Simulation summary

crystal, space group, system, theory, remark, result
TaAu4, "I4/mmm, no. 139", "titanium substitutional on tantalum, substitution level 1/5", vdW-DF-C09, -, DOS near EF (about ±0.4 eV) 0.493 states/eV per atom
β-NiAl, -, "zinc substitutional on aluminum, 25% Zn doping", DFT (LDA), -, DOS near EF (about ±0.4 eV) 0.470 states/eV per atom
Y4AsTe3, "Cmmm, no. 65", -, DFT (LDA), -, DOS near EF (about ±0.4 eV) 0.466 states/eV per atom
BaSrCu3O5, "Amm2, no. 38", -, DFT (r2SCAN), -, DOS near EF (about ±0.4 eV) 0.263 states/eV per atom; formation energy referenced to the Cmmm phases of Sr2Cu3O5 and Ba2Cu3O5 13.93 meV/atom
Hf3VO8, C2/m, -, DFT-PBEsol, -, DOS near EF (about ±0.4 eV) 0.299 states/eV per atom; spin polarisation in the vicinity of the Fermi level 98.45 %; max. atomic spin moment ms 0.864 μ_B
Sc2C, "P-3m1, no. 164", "lanthanum substitutional on scandium, substitution level 1/18", DFT (LDA), -, DOS near EF (about ±0.4 eV) 0.879 states/eV per atom
YbCr2Si2, "I4/mmm, no. 139", "lutetium substitutional on ytterbium, substitution level 1/5", PBEsol+SOC, 4f moments left out, DOS near EF (about ±0.4 eV) 0.885 states/eV per atom; total magnetization of the cell 2.462 μ_B; max. atomic spin moment ms 0.255 μ_B; largest magnitude of the atomic orbital moment μL 0.002 μ_B
Ti2Cr2C3N, "R-3m, no. 166", -, DFT (LDA), -, DOS near EF (about ±0.4 eV) 0.547 states/eV per atom